Calculated properties

With DFT (r2SCAN), we obtain for the hexagonal SrHg3(10-10) surface (space group No. 194) (outermost layer 2 Hg, subsurface Hg) a work function of 3.6 eV.

Calculations on the (110) surface of CaPt2O4 (space group P42/mmc) (ending in half a plane of CaO2 over Pt and 2 O) with DFT (r2SCAN) yield a tensile surface stress averaged over directions of 0.8 N/m.

With r²SCAN with HSE06 band edges, we obtain for the v_Sr defect in monoclinic SrCa5S6 (space group No. 12) a zero phonon line (electron capture at charge +2) of 2.45 eV, a relaxation energy (electron capture at charge +2) of 1.49 eV, a mean phonon energy (electron capture at charge +2) of 24 meV, a lower bound on the Huang Rhys factor (electron capture at charge +2) of 61.2, a classical barrier to nonradiative capture (electron capture at charge +2) of 0.15 eV and an emission peak if radiative (electron capture at charge +2) of 0.96 eV.

Calculations on the tetragonal Mg5Zn(103) surface (space group No. 123) (outermost layer Mg, subsurface Mg and MgZn) with DFT (r2SCAN) yield an outer atoms move out from slab middle (Mg) of 0.04 Å.

Calculations on the F_Cl defect in triclinic C3H4BN2Cl3 (space group No. 2) (Wyckoff 2i, x = 0.29, y = 0.65, z = 0.2, at equilibrium with the decomposition phases) with r²SCAN+rVV10 with HSE06 band edges yield a formation energy with Fermi level at valence band top (charge 0) of 0.17 eV.

With RPA+ on r²SCAN's orbitals, we obtain for Cu migration by the interstitial mechanism in SnO2 (rutile, charge +2, unpaired electrons: 1) (remark: this method missed its lab check) a migration barrier (along [0 0 1]) of 0.26 eV.

Calculations on the As_In defect in monoclinic InGa2As3 (space group No. 9) with r²SCAN+rVV10 with HSE06 band edges yield a zero phonon line (hole capture at charge 0) of 0.66 eV, a relaxation energy (hole capture at charge 0) of 0.12 eV, a mean phonon energy (hole capture at charge 0) of 22 meV, a lower bound on the Huang Rhys factor (hole capture at charge 0) of 5.6, a classical barrier to nonradiative capture (hole capture at charge 0) of 0.58 eV and an emission peak if radiative (hole capture at charge 0) of 0.54 eV.

Calculations on the orthorhombic MgInBr3(101) surface (space group No. 62) (outermost layer Br, subsurface In, from the bulk band edges) with r²SCAN+rVV10 yield an ionization potential of 6.2 eV.